Simulation summary

[PBEsol] 2×1-reconstructed (100) face of germanium with each row consisting of identically oriented OH–Ge–Ge–H dimers, band of the O-H stretch of OH bonded to Ge (2 modes per cell) at the reacting site before the step O-H* + Hf(NMe2)4 → O-Hf(NMe2)3* + HNMe2, 1.3 nm² cell: bond length averaged over the stretching bonds = 0.976 Å
[CCSD(T)//ωB97X-D3(BJ)] dissociative ionization of gaseous Sb(SH)3 to Sb(SH)2⁺ + SH + 2e⁻ by electron impact (remark: not checked against measurements): thermodynamic threshold energy at 0 K = 9.81 eV
[transition-state theory on HSE06-D3(BJ)//r²SCAN+rVV10] amorphous TiO2 with 4.1 OH/nm², reaction Ru(tmm)(CO)3 → Ru(tmm)(CO)2* + CO (Ru(tmm)(CO)3 = tricarbonyl(trimethylenemethane)ruthenium) at a full inhibitor layer of trimethoxy(propyl)silane (bound by Si(nPr)(OMe)3 + H* → SiC5H13O2* + CH4O; 2.0 per nm²), less one molecule per cell,, 1.46 nm² cell, gas at 10 Pa (remark: not checked against measurements; an unconfirmed saddle; one patch of a glass that a learned potential made; with estimated vibrations): log10 of the net rate per site in s⁻¹ at 150 °C, ignoring competing reactions = -15.5, log10 of the net rate per site in s⁻¹ at 250 °C, ignoring competing reactions = -12.8, log10 of the net rate per site in s⁻¹ at 350 °C, ignoring competing reactions = -10.8
[transition-state theory on optB88-vdW//r²SCAN+rVV10] O-terminated TiN(111) with 1 ML O on the sites of the next N layer and H on 1/3 of the O atoms, reaction O-H* + MoCp2H2 → O-MoH(C5H5)2* + H2 (MoCp2H2 = bis(cyclopentadienyl)dihydridomolybdenum), 0.93 nm² cell, gas at 10 Pa (remark: r2SCAN+rVV10 missed its lab check on sticking probabilities; from a constrained structure, not a true saddle; with estimated vibrations): activation energy for reaction out of the adsorbed state from the Arrhenius equation at 250 °C = 1.15 eV, log10(k/s⁻¹) from the adsorbed state at 250 °C = 1.7, lg of the reactive collision probability at the surface at 250 °C = -5.7